Computed values

compound  space group  system  theory  volume [Å³/atom]
trigonal cadmium zinc oxide (CdZn<sub>7</sub>O<sub>8</sub>)  #156  -  PBEsol  12
SrBiFeNbO6  R3  -  r2SCAN  13
Nb4P5  I4/m  +1% biaxial strain in the (001) plane  r2SCAN  17
monoclinic intermetallic TiNiCu<sub>2</sub>  #11  +0.5% biaxial strain parallel to (001)  HSE06  13
trigonal SnGeSi<sub>4</sub>  #164  -  r2SCAN  23
orthorhombic Cd4Hg2SeSTe4  C222, orthorhombic  +1% isotropic strain within the (001) plane  GAM  36
Co3GaC  Pm-3m  -  AM05  10
rhombohedral intermetallic MgNi<sub>4</sub>Ga<sub>3</sub>  #166  -  PBEsol  12
tetragonal intermetallic SrCaMg<sub>2</sub>Cu<sub>4</sub>  #123  uniaxially strained by -2% along [100]  r2SCAN  20
tetragonal intermetallic Hf<sub>3</sub>PdNi<sub>2</sub>  #123  -  HSE06  17
HfTa  Pm-3m  -0.75% biaxial strain in the (001) plane  r2SCAN  20
Ru4NiPt3Al8  I4/mmm  -  r2SCAN  13
monoclinic HgPbBaO<sub>2</sub>Cl<sub>2</sub>  #8  -  r2SCAN  24
tetragonal lead zinc sulfide (Pb<sub>2</sub>ZnS<sub>3</sub>)  #139  -  MACE-MPA-0 (machine-learned potential)  26
triclinic AlTeF  #2  -  optPBE-vdW  24
Mg5Ag3  Cmmm  -  PBEsol  19